crystal; symmetry; case; functional; remark; ionization energy [eV]; measured
monoclinic Sn₂SSe₃; Pm; two-dimensional crystal, 2 layers; r2SCAN+rVV10; doubtful; 6.41; -
rhombohedral BiSbTe₃; R3m; two-dimensional crystal, 3 layers; vdW-DF; doubtful; 4.78; -
monoclinic Ge₂SeTe(010) slab; Cm; 8.1 Å film; DFT (PBEsol); -; 4.74; -
tetragonal Sn₄PbSe₅(100) slab; I4/mmm; 4.2 Å film; HSE03; -; 4.97; -
rhombohedral AlInPSb(11-20) slab; R3m; 10.5 Å film; DFT (r2SCAN); -; 4.89; -
orthorhombic Al₃P₂As(100) slab; Imm2; 5.8 Å film; revPBE+D3(BJ); -; 5.22; -
chalcopyrite silver indium selenide(110) slab; I-42d; 6.4 Å film; DFT (r2SCAN); -; 5.91; -
trigonal GaCuOS(11-20) slab; P3m1; 3.5 Å film; revPBE; -; 5.32; -
trigonal ZnMg₃O₄(11-20) slab; P3m1; 6.6 Å film; HSE06@PBE; -; 6.97; -
VCrO2Cl2; Pmm2; sheet, 1 layer; LDA+U; doubtful; 6.43; -
coloradoite (mercury telluride); -; (110) face, 11.5 Å film; DFT (r2SCAN); -; 5.05; HgTe (F-43m): ionisation energy 5.5 eV (photoelectric threshold)
monoclinic hafnia(001) slab; P2₁/c; 10.6 Å film; DFT (r2SCAN); -; 7.48; -